Simulation summary

Calculations on ordered Sn0.5Ge0.5O2 [No. 65] (NM calculation) with r²SCAN+U yield a rigidity modulus of 118 GPa and an elastic modulus (E) of 302 GPa. Calculations on Na4Cu2GeSbS2 [No. 139] with r²SCAN, from the optical spectrum yield an ωp,intra of 4.77 eV. Calculations on CuTa3O8 (copper tantalum oxide) [No. 2] with DFT-r2SCAN yield a calculated energy gap of 1.09 eV. Calculations on MnPt3O8 [Pmc21] with DFT-HSE06 (remark: the magnetic order is undecided) yield a net spin moment of 0.00 Bohr magnetons per atom.